Calculated properties

According to LDA, Zr₂Cu₂GeSiSb₂ (P4̄m2) has an average DOS within approximately ±0.2 eV of the Fermi level of 0.228 states/eV per atom.
At the r²SCAN level, ZrSi₂ (Cmcm) (+3% strain applied along the [100] axis) (remark: without LO-TO splitting) shows a top zone-centre optical mode of 442 cm⁻¹.